Computed values

| compound | space group | case | theory | remark | result | experiment |
|---|---|---|---|---|---|---|
| Cs₂SiSe₃ | C2/m | [001], [010] shear strain component = +5.4% | DFT-PBEsol | - | harmonic average of the effective mass of holes over crystal directions 1.472 m_0; E(ε) − E(0) 1.395 meV/atom; shear stress τ 0.229 GPa | - |
| MgZnO2 | R-3m | +2% biaxial strain in the (0001) plane, other dimensions held | mBJ | doubtful | harmonic average of the effective mass of holes over crystal directions 1.528 m_0 | - |
| Hf₂GeO₆ | P-3m1 | - | DFT-PBEsol | - | harmonic average of the effective mass of holes over crystal directions 0.960 m_0 | - |
| tungsten tin sulfide (WSnS₄) | I-4 | - | DFT-PBEsol | - | harmonic average of the effective mass of holes over crystal directions 0.406 m_0 | - |
| monoclinic nickel diphosphide | - | under biaxial strain of -1.6% in the (100) plane | DFT (LDA) | doubtful: the gap is so narrow that the bands may be inverted | harmonic average of the effective mass of holes over crystal directions 0.396 m_0 | - |
| Si₂GeO₆ | C222 | under biaxial strain of +1.6% in the (001) plane | BLYP | doubtful | harmonic average of the effective mass of holes over crystal directions 2.748 m_0 | - |
| LiH₂N | I-4 | under 2 GPa pressure | DFT-PBEsol | - | harmonic average of the effective mass of holes over crystal directions 3.602 m_0 | - |
| zincblende cadmium(II) sulfide | F-43m | under biaxial strain of +3% in the (111) plane | RPBE+D3 | - | harmonic average of the effective mass of holes over crystal directions 0.393 m_0 | unstrained CdS (P63mc): hole mass 0.8 m_e (300 K) |